* monoclinic palladium copper antimonide Pd₆CuSb₂ (space group No. 12): DFT (r2SCAN) Pd 4d projected DOS at the Fermi level (states/eV per Pd atom) 0.29, Cu 3d projected DOS at the Fermi level (states/eV per Cu atom) 0.15, Sb 5s projected DOS at the Fermi level (states/eV per Sb atom) 0.10, Sb 5p projected DOS at the Fermi level (states/eV per Sb atom) 0.41
* K2LiGaAs2 (space group Cmce): DFT (r2SCAN) hole eff. mass (c direction) 0.45 mₑ, hole eff. mass (a direction) 0.59 mₑ, b-axis hole mass mh,b 23 mₑ